{"compound": "reaction Cu(hfac)(cod)* → Cu(CF3C(O)CC(CF3)O)(cod)* + H* on Al-terminated θ-CuAl2(001) precovered with 3.8 CH3 per nm²", "system": "1.83 nm² cell, cod: 1,5-cyclooctadiene, hfac: hexafluoroacetylacetonate", "method": "harmonic transition-state theory on rev-vdW-DF2", "remark": "this method missed its lab check on clean surfaces' barriers; the surface itself rearranges; the search may have missed a lower arrangement of the layer; may be too fast, as any rise to the separated fragments isn't counted", "log10 of the reaction probability per collision from the gas (300 °C, if the layer doesn't block it)": 0.0}
{"compound": "monoclinic zirconium(IV) oxide", "space_group": "P2_1/c, No. 14", "system": "nearest-neighbor H_i–Sc_Zr pair, charge +1, spin 1/2, about C1 symmetry, nucleus: O with 3 Zr at 2.06 to 2.15 Å, 2.74 Å from the atom with the most spin", "method": "PBEsol on HSE06 geometries", "remark": "a lower, rearranged state exists", "isotropic ¹⁷O hyperfine coupling a [MHz]": -4.17, "axial ¹⁷O hyperfine coupling b (A∥ = a + 2b) [MHz]": -11.4, "quadrupole coupling eQVzz/h of ¹⁷O [MHz]": 1.02, "net spin on the atom (in its Voronoi cell) [electrons]": 0.073}